At the TASK level, interstitial H near the interface of SiO2 on Si0.5Ge0.5(001) strained to Si (5.6 Å into the amorphous SiO2 from interface 1, bonded to 1 O at charge +1, bonded to 1 Si at charge -1) (remark: one site in one model; a metastable level in HSE06; the same calculation in HSE06 missed its lab check) shows an ε(+1/0) − E_VBM, Si0.5Ge0.5 of 0.70 eV. At the r²SCAN level, a Si vacancy near the pseudomorphic Si0.5Ge0.5/Si(001) interface (0.7 Å into the Si from interface 1, at a site bonded to 1 Ge + 3 Si) (remark: one site in one model; one charge is only metastable; the defect moves or rebonds away from this site; a nearby site is lower; a lower state of another sort isn't counted; the same calculation in HSE06 missed its lab check) shows an ε(0/-1) − E_VBM, Si0.5Ge0.5 of -0.45 eV. At the HISS level, a Si dangling bond (backed by one Ge, one O and one Si) near the interface of HfO2/SiO2 on Si0.5Ge0.5(001) strained to Si (0.4 Å into the Si0.5Ge0.5 from interface 4, the lower (001) face of Si0.5Ge0.5 against SiO2) (remark: one site in one model; one charge is only metastable; the same calculation in HSE06 failed its lab check on Si and SiC) shows an ε(+1/0) − E_VBM, Si0.5Ge0.5 of -0.09 eV.